Simulation summary

Q: What does r2SCAN give for BaCu8Zn4 in I4/mmm?
A: The ħω_p is 5.36 eV, the root-mean-square Fermi velocity is 5.88 ×10⁵ m/s, the ρλ is 11.4 ×10⁻¹⁶ Ω m², the lowest free-carrier plasma energy is 5.13 eV, the highest plasma frequency ωp in any direction is 5.47 eV and the ρ × λ (best axis) is 11.1 ×10⁻¹⁶ Ω m².

Task: estimate the r2SCAN+rVV10 result for calcium iodide (CaI₄) in P-1.
Answer: 5p orbital population per I atom (occupied states) 5.3 and mean energy of the filled iodine 5p states measured from the valence band edge -1.77 eV

Task: estimate the r2SCAN result for CeIrIn in P-62m.
Answer: Ce-5d N(EF) per eV per Ce atom 0.69, Ce-4f N(EF) per eV per Ce atom 2.02, Ir-5d N(EF) per eV per Ir atom 0.27, In-5s N(EF) per eV per In atom 0.030 and In-5p N(EF) per eV per In atom 0.53

Task: estimate the r2SCAN+rVV10 result for Cs2Gd2Bi2S in I4/mmm.
Answer: distance between the nearest gadolinium and sulfur atoms 2.67 Å, distance between the nearest gadolinium and bismuth atoms 3.36 Å and distance between the nearest cesium and sulfur atoms 3.56 Å

Task: estimate the r2SCAN+rVV10 result for Tl2CdGeO4 in Pmn21.
Answer: electron effective mass me* along the a direction 0.32 mₑ, c-axis electron effective mass 0.63 mₑ and conduction-band effective mass along b 0.72 mₑ

Q: What does r2SCAN give for CsCl-type YAl?
A: The colour parameter L* is 83, the a* value is -1, the yellowness (b*) is 3 and the C* is 3.

Q: What does r2SCAN give for strontium indium zirconium sulfide (Sr₂InZrS₅) in Cmc2₁?
A: The average QTAIM atomic volume of Sr is 18.7 Å3, the average QTAIM atomic volume of In is 17.3 Å3, the average QTAIM atomic volume of Zr is 14.5 Å3 and the average QTAIM atomic volume of S is 28.7 Å3.

Task: estimate the r2SCAN result for TbHoN2 in R-3m.
Answer: formation energy per atom -1.99 eV per atom

Task: estimate the r2SCAN result for Ba₂PdPt intermetallic in P2₁/m.
Answer: avg. Im ε_inter for λ from 800 to 2500 nm 21

Task: estimate the r2SCAN result for GdHoCu₂O₂S₂ in P4mm.
Answer: V/N 15.2 Å3/atom

Task: estimate the r2SCAN+rVV10 result for potassium nickel protactinium telluride (KNiPaTe₃) in P2₁/m.
Answer: Ni-projected spin moment magnitude from a calculation with spin-orbit coupling 0.11 μ_B, Pa-projected spin moment magnitude from a calculation with spin-orbit coupling 0.20 μ_B and total spin magnetic moment with spin-orbit coupling 0.11 μB per formula unit

Task: estimate the r2SCAN shifted to the HSE06 gap result for Rb3LaSb2O8 in P-3m1.
Answer: direct absorption onset at α = 1 μm⁻¹ 4.75 eV, calculated energy difference ΔE (absorption onset minus band gap) 0.11 eV, direct absorption onset at α = 10 μm⁻¹ 5.38 eV, α at 589 nm (direct transitions only) 0.00 per μm and maximum theoretical PV efficiency for a 0.5-micrometer-thick absorber (direct absorption only) 0.0 %

Task: estimate the r2SCAN result for Co2Ni3Pt3 in Immm.
Answer: density of states at the Fermi level 0.86 per eV per atom

Q: What does r2SCAN give for V3W3Ge2 in R32?
A: The average Bader charge of V is 0.84 e, the average Bader charge of W is -0.27 e and the average Bader charge of Ge is -0.85 e.

Task: estimate the HSE06 result for Ag3InHfTe4 in P-43m.
Answer: calculated electronic band gap 2.07 eV

Q: What does r2SCAN+rVV10 give for La₆Bi₂Te₃S in C2/m?
A: The S NQCC (absolute value) is 2.51 MHz and the highest NQR transition frequency for S is 1.26 MHz.